DFT results

crystal  space group  system  method  remark  result  measured
ZrSnSe4  P2/c  -  rev-vdW-DF2  -  atomic volume 26 Å^3/atom  -
Co₆MgScTi₄  I4/mmm  -  OFR2  -  total magnetic moment per atom 0.3 μB/atom  -
MoNbS₈Sn₂  Pmm2  neutral Nb_Sn (site 2 of 2), 24-atom cell, from the pure elements  rev-vdW-DF2  doubtful: it includes the strain energy of another functional's geometry  E_form -3.0 eV  -
Mn2Fe3  C2/m  (100) surface, 11.5 Å film  DFT-PBEsol  -  average nearest-neighbour interatomic distance 2.380 Å; height difference between the highest and lowest nuclei in the film 10.21 Å; separation of the closest pair of atoms 2.373 Å  -
CaLa₅S₈  I4̄  -  DFT (r2SCAN)  -  average DOS within approximately ±0.4 eV of the Fermi level 0.541 states/eV per atom  -
AlAu₄  P2₁3  -  hybrid DFT (HSE06)  -  calculated bandgap energy 0.0 eV  band gap 0 eV (a metal, no gap)
Ge₄NiPt₅  Amm2  (010) surface plane, 5.2 Å film  DFT-PBEsol  -  surface formation energy 1.4 J/m2  -
RuTi₃  P4/mmm  Ta_Ti (14-fold site), 1 in 24  DFT (r2SCAN)  -  a-axis length 3.061 Å; c 6.739 Å; average distance from the dopant site to its 14 nearest neighbors 2.986 Å; per-atom volume change ΔV/V0 0.107 %  -
CuFeSe2  P-42m  Pt substituting for Cu (6-fold site), 1 in 8  DFT (r2SCAN)  doubtful  total spin magnetic moment of the cell 0.002 μB; largest local spin magnetic moment μ_spin 3.397 μB  -
Al₉Cu₄Ni₂  P3̄m1  neutral V_Cu (next to 8 Al and 3 Cu), 45-atom cell  DFT (r2SCAN)  -  average DOS within approximately ±0.4 eV of the Fermi level 0.210 states/eV per atom  -
NiSb₂Y₆  P6̄2m  neutral V_Y (11-fold site), 27-atom cell  DFT-PBEsol  doubtful: the average over energy may be far from the value at the Fermi level itself, and can even change the other way  average DOS within approximately ±0.4 eV of the Fermi level 1.171 states/eV per atom  -
high-pressure clinoenstatite (MgO₃Si)  C2/c  B_Si, 1 in 8  DD-RSH-CAM  doubtful  calculated maximum gap around the Fermi energy 6.285 eV  undoped MgO3Si (enstatite, Pbca): band gap 8.8 eV (300 K, normal-incidence specular reflectance)